DFT results

r²SCAN predicts that a (1 1 1)-oriented YCuO3 surface (space group Pbcm, No. 57) (top layer O, then CuO2) has a surface energy σ of 1.05 J/m². DD-RSH-CAM predicts that a Ga substitutional on Zr (Ga(Zr)) in polar orthorhombic zirconia (remark: further charges may be stable) has a (−1/+1) level relative to the valence band maximum of 1.92 eV and a (−1/+1) level's depth below the conduction band minimum of 4.52 eV. HSE06 predicts that a (1 1 1)-oriented chromium(II) oxide surface (space group Cccm, No. 66) (top layer O, then 2 Cr, from the bulk band edges) has an electron affinity χ of 2.59 eV. HSE06 predicts that a Si vacancy (V(Si)) in stannite copper zinc silicon sulfide has a (−4/−3) level relative to the valence band maximum of 2.19 eV and a (−4/−3) level's depth below the conduction band minimum of 0.35 eV. r2SCAN+rVV10 predicts that a self-trapped hole in C15H10Cl2O (space group P-1, No. 2) (remark: no self-trapped carrier was found) has an energy gain of the trapped state over the delocalized state of 0.00 eV. HSE06 gives a (3 0 1)-oriented Ag2PdF4 surface (space group I4/mmm, No. 139) (top layer AgF2, then Pd, from the bulk band edges) an electron affinity χ of 4.04 eV. HSE06 gives a W interstitial (W(i)) in yttrium oxytungstate (space group P212121, No. 19) (remark: further charges may be stable; From another starting structure this defect rearranged the whole cell, so a lower form exists, its energies are upper limits, and its levels may be wrong) a (+1/+2) level relative to the valence band maximum of 3.40 eV, a (+1/+2) level's depth below the conduction band minimum of 1.58 eV, a (0/+1) level relative to the valence band maximum of 4.11 eV and a (0/+1) level's depth below the conduction band minimum of 0.88 eV. HSE06 gives a Sr substitutional on Ag (Sr(Ag)) in AgIn2PSe2 (space group I-4m2, No. 119) a (0/+1) level relative to the valence band maximum of 0.85 eV and a (0/+1) level's depth below the conduction band minimum of 0.01 eV. r²SCAN predicts that a self-trapped electron in AgCuCdSiS4 (space group I-4, No. 82) (remark: no self-trapped carrier was found) has an energy gain of the trapped state over the delocalized state of 0.00 eV. r2SCAN+rVV10 with HSE06 band edges predicts that a Zr substitutional on Pm (Zr(Pm)) in Cs3Pr2PmS6 (space group C2/m, No. 12) (remark: further charges may be stable) has a ZPL position for hole capture by a center of charge 0 of 2.64 eV, a structural relaxation energy after a defect of charge 0 captures a hole of 0.32 eV, an average vibrational quantum for hole capture by a center of charge 0 of 32 meV, a lower bound on the electron–phonon coupling strength (Huang–Rhys S) for hole capture at defect charge 0 of 10.1, a classical hole capture barrier (q = 0) of 4.18 eV and a PL peak position for radiative hole capture by the 0 charge state of 2.32 eV. HSE06 gives C on Si's site next to interstitial O in β-Si3N4 (space group P63/m) (remark: some electrons of C_Si–O_i(-6) may be the host's own; C_Si–O_i(-6) may not be converged; C_Si–O_i can rearrange into a lower defect; C_Si(-4) can rearrange into a lower defect; some electrons of C_Si(-4) may be the host's own; C_Si(-4) may not be converged; the host may rearrange around O_i(-2)) an association energy (Fermi energy at the conduction band edge, > 0 is attractive) of -1.64 eV. HSE06 predicts that the (11-20) surface of Sr3Co(CN)3 (space group P63/m) (ending in N (out of SrN) over Sr (out of SrN), N (out of SrN), C, Sr (out of SrN) and SrCN, from the bulk band edges) has an ionization potential (IP) of 2.65 eV. r2SCAN+U+rVV10 predicts that LiMnI3 (space group C2/m, No. 12) has an absolute value of the spin moment μ_S at the Mn site (SOC included) of 4.50 μ_B. r2SCAN+rVV10 gives VTe (space group P4/nmm) an E_form of -0.33 eV per atom. HSE06 gives a random alloy of Cu2Zn0.083Mg0.917SiSe4 (space group Pmn21, No. 31) a calculated band gap E_g of 2.05 eV. r2SCAN with HSE06 band edges gives an Al substitutional on Mg (Al(Mg)) in Mg3Nb2O8 (space group Cmce, No. 64) (at (0.25, 0.13, 0.25) on a 8e lattice site) (remark: further charges may be stable) a (0/+1) level relative to the valence band maximum of 5.04 eV, a (0/+1) level's depth below the conduction band minimum of 1.07 eV, a (−1/0) level relative to the valence band maximum of 5.47 eV and a (−1/0) level's depth below the conduction band minimum of 0.64 eV. r2SCAN+rVV10 predicts that platinum disulfide (space group P63mc, No. 186) has an E_exfol of 21.0 meV/Å², an E_exfoliation of 76 meV/atom and an ionization potential of the 2D sheet of 6.68 eV. HSE06 predicts that an O interstitial (O(i)) in ordered Ba0.5Ca0.5CO3 (space group P321, No. 150) has a (0/+1) level relative to the valence band maximum of 0.27 eV, a (0/+1) level's depth below the conduction band minimum of 5.83 eV, a (−1/0) level relative to the valence band maximum of 2.67 eV, a (−1/0) level's depth below the conduction band minimum of 3.43 eV, a (−2/−1) level relative to the valence band maximum of 3.40 eV and a (−2/−1) level's depth below the conduction band minimum of 2.70 eV. r²SCAN gives the (110) surface of SrP3 (space group C2/m) (ending in Sr over P, from the bulk band edges) an electron affinity χ of 3.04 eV. r²SCAN predicts that the (001) surface of Cu2MnGaS4 (space group I-42m) (ending in half a plane of Cu over 2 S) has a surface energy σ of 0.56 J/m². r²SCAN gives a (1 -1 0)-oriented Sr16Cu8O23 surface (space group P-1, No. 2) (top layer Sr8O8, then Cu8O7, from the bulk band edges) an electron affinity χ of 1.35 eV. r2SCAN with HSE06 band edges predicts that interstitial Si in coesite (SiO2) (space group C2/c) (in the growth that favours it most) has a defect formation energy at the valence band maximum (q = +4) of -5.03 eV, a defect formation energy at the valence band maximum (q = +3) of -3.30 eV, a defect formation energy at the valence band maximum (q = +2) of -1.37 eV, a defect formation energy at the valence band maximum (q = +1) of 2.05 eV, a defect formation energy at the valence band maximum (q = 0) of 6.24 eV and a defect formation energy at the valence band maximum (q = -1) of 12.38 eV. DD-RSH-CAM gives S vacancy in BaYAuS3 (space group Cmcm) (site 8f at 0 0.37 0.55) (remark: further charges may be stable; By its imaginary polar vibration the perfect crystal would distort at 0 K, and these numbers are for the undistorted form) a (0/+2) level relative to the valence band maximum of 1.01 eV and a (0/+2) level's depth below the conduction band minimum of 1.82 eV. r²SCAN gives a random alloy of Gd2Ti1.5Sn0.5O7 (space group Fd-3m, No. 227) a mean abs. μ_spin in Gd spheres of 6.83 μ_B.